Simulation summary

PBEsol gives NaLiCO3 (lithium sodium carbonate) (C2/m) (remark: doubtful: it includes the strain energy of another functional's geometry) an excess enthalpy over a mechanical mixture of C2/m Na2CO3 and C2/m Li2CO3 of 55.86 meV/atom.